Computed values

formula  symmetry  theory  result
triclinic Sr4CrOsTc2O12  P-1, #2  DFT-r2SCAN  magnetic moment per atom 0.0 μB per atom
CaLuPd6Ge  R3m  DFT-r2SCAN  heat of formation -0.8 eV per atom
tetragonal Na4SrSeI4  I-4, #82  DFT-r2SCAN  heat of formation -1.6 eV per atom
trigonal MgB2Te2Cl2  P3m1, #156  r2SCAN+rVV10  density 4.11 g/cm3; formation energy ΔEcp relative to the most competing phases 98 meV/atom; crystal binding energy relative to isolated atoms 4.01 eV per atom